In2Ga2As3Sb (R3m) / PET-MAD-S 1.6 (machine-learned potential) / shear modulus (Hill average) 28.95 GPa / Young's modulus (Hill average) 73.89 GPa / elastic constant C11 98.28 GPa / elastic constant C12 35.38 GPa / elastic constant C13 29.39 GPa / elastic constant C33 111.0 GPa
Si3As4 (P-43m) / PBE / density 4.111 g/cm³ / mean distance to the nearest neighbour 2.428 Å / lattice constant a 5.373 Å / mean distance from Si to its 4 nearest neighbours 2.428 Å
GaAl4Sb5 (Cm), S substituting for Sb (next to 4 Al), 1 in 15 / LDA / computed widest gap near the Fermi level 0.536 eV / computed gap between filled and empty levels 0.000 eV [experiment: Al0.8Ga0.2Sb (alloy, F-43m): band gap = 1.49 eV (300 K, cast ingot, p-type 8.6e17 to 2.8e18 cm-3, optical)]
InGaPAs(112̄0) surface (R3m, no. 160), 10.4-Å-thick slab / r2SCAN+D3(BJ) / computed band gap 1.21 eV
KO₃Br(112̄0) surface (R3m, no. 160), 14.8-Å-thick slab / PET-OMat-S (machine-learned potential) / surface energy 0.11 J/m²
ZnWO4 (P2/c), (001) surface, 12.3 Å film / PBEsol / ionization potential 7.68 eV
KNaTaNbO6 (F-43m) / MACE-MPA-0+D3(BJ) (machine-learned potential) / formation energy -2.74 eV per atom
InSb, slab model of the (100) surface, ~14 Å thick, outermost Sb replaced by As / PBEsol / mean distance to the nearest neighbour 2.855 Å / height between the outermost atoms 10.72 Å / distance from a replaced site to the nearest atom of the rest of the film 2.752 Å
Pd₅Pt₃Ge₄Si₄ (Pm, no. 6) / r²SCAN / density of states within about 0.4 eV of the Fermi level 0.254 states/eV per atom
BaAg₂O₂ (I4₁/amd, no. 141) / PBEsol0 / computed widest gap near the Fermi level 3.732 eV / computed gap between filled and empty levels 3.732 eV
Sc2InAl2N5 (C2/m) / PET-OMAD-S (machine-learned potential) / volume 10.3 Å³ per atom
PtAu (P4/mmm, no. 123) / LDA / density of states within about 0.4 eV of the Fermi level 0.782 states/eV per atom